1. clean Ru(0001), reaction [C2H3O2]* + MoCl5 → Cl* + [C2H3O2]MoCl4* at a full inhibitor layer of acetic acid (bound by AcOH → C2H3O2* + ½ H2; 7.6 per nm²), less one molecule per cell,, 1.57 nm² cell, gas at 10 Pa: transition-state theory on rev-vdW-DF2//r2SCAN+rVV10 (remark: not checked against measurements; from a constrained structure, not a true saddle; the adsorbed precursor is ionized, so this holds only at about one per cell; the top may be a constrained point on the way into the layer; with estimated vibrations) Arrhenius activation energy for reaction from the adsorbed state (400 °C) 1.00 eV, log10 k_fwd (k_fwd in s⁻¹, adsorbed reactant) at 400 °C 4.5, log10(forward TOF / s⁻¹) at 400 °C, without the back reaction 1.8
2. the reaction SiH(CH3)2* → SiHCH3* + CH3* on Ni(111): r2SCAN+rVV10//rev-vdW-DF2 (remark: not checked against measurements) reaction energy for separately adsorbed reactants and products -0.04 eV
3. Ir(cyclo[CCHCHCHCH])(C2H4)2 adsorbed on Al/Ir-terminated IrAl(110): rev-vdW-DF2 (remark: this method missed its lab check) E_form (ref. Ir(s), CH4(g), H2(g)) 8.74 eV
4. wurtzite AlN with O on 12.5% of the anion sites and compensating vacancies on 4.17% of the cation sites, stress-free, Al46N42O6 cell, uniform polarization reversal through the layered hexagonal structure: PBEsol ferroelectric polarization P_s along c, half of the total reversal 2P_s 125.5 μC/cm2
5. Ti(CH3)Cl3 adsorbed on the N/Ti termination of TiN(100): RPBE//rev-vdW-DF2 (remark: the same calculation in rev-vdW-DF2 missed its lab check on binding energies) adsorption Gibbs free energy ΔG_ads(T, p) at T = 200 °C and p = 10 Pa, harmonic approximation -0.12 eV, adsorption Gibbs free energy ΔG_ads(T, p) at T = 300 °C and p = 10 Pa, harmonic approximation 0.19 eV, adsorption Gibbs free energy ΔG_ads(T, p) at T = 400 °C and p = 10 Pa, harmonic approximation 0.49 eV
6. gaseous Rh(MeCp)(chd), 10 Pa in 100 Pa of N2, chd: 1,3-cyclohexadiene: unimolecular rate theory on ωB97M-V//PBE0-D3(BJ) (remark: this method missed its lab check on main-group rates; faster routes may be missing; the fastest channel needs a change of spin, so may be far slower; unsure, as CCSD(T) disagrees) decadic logarithm of the maximum total rate coefficient for single-step unimolecular decomposition in s⁻¹ at 100 °C -22.7, decadic logarithm of the maximum total rate coefficient for single-step unimolecular decomposition in s⁻¹ at 200 °C -13.5, decadic logarithm of the maximum total rate coefficient for single-step unimolecular decomposition in s⁻¹ at 300 °C -7.5, decadic logarithm of the maximum total rate coefficient for single-step unimolecular decomposition in s⁻¹ at 400 °C -3.3, lower bound on decomposition temperature T_dec, defined by a total one-step unimolecular rate of 0.01 s⁻¹ 435 °C
7. gas-phase dissociative electron attachment e⁻ + MoO2Cl(NEt2) → MoOCl(NEt2) + O⁻: B2GP-PLYP-D3(BJ)//ωB97X-D3(BJ) (remark: not checked against measurements; a ground state's spin is unsure) thermodynamic threshold energy at 0 K 5.52 eV
8. amorphous Al2O3 with 7.2 OH per nm², reaction OH* + Si(nBu)(OH)3 → C4H11O3Si* + H2O (Si(nBu)(OH)3 = butyltrihydroxysilane), 1.11 nm² cell: optB88-vdW//r2SCAN+rVV10 (remark: r2SCAN+rVV10 missed its lab check on barriers; one patch of a glass that a learned potential made; the slab has a lower form) activation barrier relative to the adsorbed state 0.77 eV, transition-state energy referenced to the reactants at infinite separation -1.34 eV
9. clean RuAl(110) surface after uptake of 1.0 Br atoms/nm², reaction Br(g) → Br(surface), 1.00 nm² cell: rev-vdW-DF2//r2SCAN+rVV10 (remark: r2SCAN+rVV10 missed its lab check; r2SCAN+rVV10's magnetism here may be an artefact) mean energy change of the reaction on going from zero to this coverage -3.40 eV
10. rutile O2Ti (space group P42/mnm, No. 136), Si_Ti: r2SCAN with HSE06 band edges (remark: a charge may not be stable) maximum stable charge state, q_max 2 e
11. gaseous ZnC10H23NO in the saturated vapor over solid Zn2(C8H18NO)2(Et)2 (C8H18NO has SMILES CC(CN(C)C)C(C)(C)[O-]), molecular crystal, space group P21/c, 2 formula units per primitive cell: PBE0-D4//rev-vdW-DF2 (remark: the same calculation in rev-vdW-DF2 missed its lab check on differences between like compounds; melting and decomposition are ignored; this method overstates metal-organics' vapor pressures, on average over tenfold) molar fraction at a saturation vapour pressure of 1 Torr 2.8e-06
12. clean (111) surface of copper in comparison with amorphous SiO2 bearing 4.1 OH per square nanometer, initial uptake of HfCl4 after the inhibitor 3-hexyne (100 Pa; a layer with a one-molecule gap in each cell wherever it stays), precursor at 10 Pa: transition-state theory on optB88-vdW//r2SCAN+rVV10 (no better than guessing on published processes) (remark: r2SCAN+rVV10 missed its lab check on sticking probabilities; first steps on ideal surfaces, not a film's selectivity; one patch of a glass that a learned potential made; the limits are for a further step that takes 1 s or no time; the slab has a lower form; this approach missed its lab check on selectivity) lower limit of the common logarithm of the Cu(111)-to-SiO2 uptake-rate ratio at 150 °C -8.1, lower limit of the common logarithm of the Cu(111)-to-SiO2 uptake-rate ratio at 250 °C -9.6, lower limit of the common logarithm of the Cu(111)-to-SiO2 uptake-rate ratio at 350 °C -10.5, maximum log10 ratio of uptake rates, Cu(111) over SiO2, at 150 °C (upper bound) 0.0, maximum log10 ratio of uptake rates, Cu(111) over SiO2, at 250 °C (upper bound) 0.0, maximum log10 ratio of uptake rates, Cu(111) over SiO2, at 350 °C (upper bound) 0.0
13. Ca-doped, O-deficient tetragonal Hf0.25Zr0.75O2 (P42/nmc) with Ca on 3.12% of cation sites and compensating vacancies on 1.56% of O sites, stress-free, one quasi-random Zr24Hf7CaO63 cell: r2SCAN+rVV10 effective coordination number of O 3.4, mean bond distance of O to its bonded neighbours 2.154 angstrom
14. antiparallel SnS2 homobilayer switching from AbC AcB to AbC BaC stacking by interlayer sliding, at -2% biaxial strain, sites lettered from the bottom, anions in capitals: r2SCAN+rVV10 (remark: not checked against measurements) interlayer shear strength 316 MPa, 2D elastic stiffness constant C11 of the monolayer 94.8 N/m, 2D elastic stiffness constant C12 of the monolayer 24.9 N/m
15. isolated system of one neutral krypton atom and one neutral iodine atom, lowest electronic state found: scalar-relativistic r2SCAN ΔE from the lowest to the next-lowest electronic configuration found at R = 1.2 Å 0.06 eV, ΔE from the lowest to the next-lowest electronic configuration found at R = 1.3 Å 0.46 eV, ΔE from the lowest to the next-lowest electronic configuration found at R = 1.4 Å 0.91 eV, ΔE from the lowest to the next-lowest electronic configuration found at R = 2.8 Å 0.93 eV, ΔE from the lowest to the next-lowest electronic configuration found at R = 3 Å 0.58 eV, ΔE from the lowest to the next-lowest electronic configuration found at R = 3.25 Å 0.31 eV
16. amorphous InGaZnO4, Ga atom (bonded to 4 O; 2.65 Å from the defect) at an O vacancy (charge +2; the missing O was bonded to 2 Ga and 1 Zn; nearest metals Zn at 1.9 Å, Ga at 2.1 Å, Ga at 2.7 Å, In at 3.6 Å and Ga at 3.8 Å): LAK on r2SCAN geometries (remark: such values missed their lab check; a learned potential made the glass; includes a lasting rearrangement of the glass) ⁷¹Ga quadrupole coupling constant (C_Q) 25.0 MHz
17. tetragonal (P42/nmc) HfO2 with La on 12.5% of the cation sites and Nb on 12.5% of the cation sites, stress-free, one quasi-random Hf24La4Nb4O64 cell: PBEsol (remark: the same calculation in r2SCAN+rVV10 missed its lab check) ΔE relative to the polar Pca2_1 phase -25.0 meV per formula unit
18. (0001)-oriented LaF3 surface, top La atom (originally bonded to 9 F) carrying 1 Cl (the surface has 1 F fewer), 1.33 nm² cell: r2SCAN+rVV10 Bader net atomic charge (NAC) of La 2.37 e, displacement of the La atom away from the surface 0.01 angstrom, shortest bond length between the La atom and the surface 2.42 angstrom, number of unbroken bonds between the La atom and the surface 8
19. heavily doped SiGe (F-43m) with 3.7% substitution of Ge by Sb ([Sb] = 8.7×10²⁰ cm⁻³), ordered alloy, periodic array of neutral dopants, at the undoped r2SCAN lattice, no spin-orbit coupling: HSE06 on r2SCAN geometries (remark: not checked against measurements) Fermi energy E_F above the conduction-band minimum (CBM) 0.270 eV
20. seventh transition state in the aqueous cleavage of the Si-N bond of Si(NH2)3-NHSi(CH3)3 (a cluster model of SiCN) by H3PO4, 3 further explicit waters, etchant at 1 mol/L, associative path; at this point: H transfer: B3LYP-D4/C-PCM Si-N bond distance (bond to the leaving group) 1.868 angstrom, imaginary frequency (absolute value) 703 cm^-1
21. ZnO (hexagonal, P63mc) with 6.25% Ga occupancy on the Zn site (2.6×10²¹ cm⁻³), periodic array of neutral dopants, at the undoped r2SCAN lattice, no spin-orbit coupling: TASK on r2SCAN geometries (remark: not checked against measurements) change in energy with doping of the lowest level arising from valence band edge splitting -0.609 eV, spectral weight of the lowest VBM-derived level 9 %, energy shift upon doping of the second-lowest component of the split valence band maximum -0.033 eV, weight of the second-lowest split VBM level in the spectral function 80 %
22. O interstitial in amorphous In-Ga-O (In:Ga = 1:2), at a site where it rests at charge 0 as a peroxide ion, with O bonded to Ga at 1.95 Å, In at 2.25 Å, and O bonded to Ga at 1.97 Å, In at 2.30 Å: DD-PBE0 (remark: a learned potential made the glass; not checked against measurements, and a related check on crystals missed; one site in one model; includes a lasting rearrangement of the glass) (0/2-) charge transition level below the CBM 1.64 eV, (0/2-) charge transition level above the VBM 2.15 eV
23. amorphous oxide with a metal composition of In:Ga:Zn = 5:1:3, hydroxyl's O at interstitial H (charge +1): r2SCAN ΔSCF (remark: a learned potential made the glass; without the cell's charged background, about 0.2 eV higher per unit of positive charge; some sites aren't minima in HSE06; some sites include a lasting rearrangement of the glass) O 1s core-level shift (CLS) averaged over 16 sites and referenced to the mean O binding energy in the defect-free film 1.41 eV, O 1s core-level shift (CLS) from the mean O 1s BE of the defect-free film, minimum across 16 sites 0.69 eV, O 1s binding energy minus its mean over O atoms in the defect-free film, highest of 16 sites 2.03 eV, O 1s core-level shift (CLS) from the mean O 1s binding energy of the defect-free film, averaged over the 6 sites with 2 In and 1 Zn nearest neighbours 1.41 eV, site-averaged O 1s CLS in 3-fold indium coordination (5 sites, site BE minus mean O BE in the defect-free film) 1.38 eV
24. SiO* → O* + Si* on Si-precovered Mo(110) (16.9 Si atoms/nm²), 1.12 nm² cell: harmonic transition-state theory on rev-vdW-DF2 (remark: this method missed its lab check on clean surfaces' barriers; the surface itself rearranges; the layer rearranges into a higher form than its reference, and a lower one may exist; the barrier may be too high, as the path starts above the reactants' lowest state) log10(k_rev/s⁻¹) at 300 °C, per site at unit coverages 6.0
25. gas-phase dissociative electron attachment e⁻ + MoCl3(OtBu) → MoCl3⁻ + OtBu: r2SCAN-D4//ωB97X-D3(BJ) (remark: not checked against measurements) thermodynamic threshold energy at 0 K 1.25 eV
26. AlAs (space group F-43m), in shear on (111) along [11-2], other stresses relaxed: RPBE Cauchy shear stress τ under 42% shear deformation 5.50 GPa, Cauchy shear stress τ under 45.5% shear deformation 5.22 GPa
27. Al (space group Fm-3m), cleavage through a sheet of Ti on Al sites in the (111) plane, 3.63 Ti per nm² or 1 per 4 primitive cells of the plane, neutral cell, cut between atomic planes 2.30 Å apart: r2SCAN normal traction T_n at rigid opening δ = 2.2 Å 2.71 GPa
28. the reaction AlH2(Me-amd)* → AlH2* + Me-amd* on Al-terminated θ-CuAl2(001), Me-amd: N,N'-dimethylacetamidinate: RPBE//rev-vdW-DF2 (remark: this method puts whole depositions too far uphill) reaction energy for separately adsorbed reactants and products -0.37 eV
29. gas-phase dissociative electron attachment e⁻ + Ga(CH2Ph)Cl2 → Ga(CH2Ph)Cl⁻ + Cl: PBE0-D3(BJ)//ωB97X-D3(BJ) (remark: not checked against measurements) thermodynamic threshold energy at 0 K 2.07 eV
30. CTa (space group Fm-3m, No. 225), randomly placed N atoms on C sites, 2.9 per 100 lattice sites, or 6% of the C sites: r2SCAN on PBEsol geometries approx. Ta share of PDOS(E_F) 85 %, approx. C share of PDOS(E_F) 14 %, approx. N share of PDOS(E_F) 1 %
31. gas-phase reaction Ru(C6H6)(tmm) → Ru(C6H6) + tmm, tmm: trimethylenemethane: a collision-limit estimate on PBE0-D3(BJ) with Lindemann falloff (remark: not checked against measurements; a species has a lower, rearranged form) upper bound on the rate constant as log10(k/s⁻¹), 300 °C, 100 Pa N2 -21.2
32. amorphous In-Ga-Zn oxide (In:Ga:Zn = 1:4:1), H atom (of a hydroxyl; nearest O at 0.970 and 2.42 Å; its O has In at 2.16 Å (which has 6 O), In at 2.45 Å (6 O)) at interstitial H (charge +1; as a hydroxyl; nearest metals In at 2.5 Å, In at 2.7 Å, Ga at 3.0 Å, In at 3.2 Å and In at 3.3 Å): HSE06 on r2SCAN geometries (remark: such values missed their lab check, which had only other elements; a learned potential made the glass) ²H quadrupole coupling constant C_Q 0.291 MHz, electric field gradient asymmetry parameter 0.08